r2SCAN meta-GGA gives migration of the rhenium interstitial in niobium mononitride (space group P$\bar{6}$m2, No. 187) a net atomic charge of Re from Bader analysis, lowest-energy state of -0.01 e, a m_Re, lowest-energy state of 0 Bohr magnetons, a relaxation volume in the lowest-energy state of 25.8 Å³, a shortest Re–N interatomic distance in the most stable configuration of 1.83 Å and a shortest Re–Nb interatomic distance in the most stable configuration of 2.36 Å.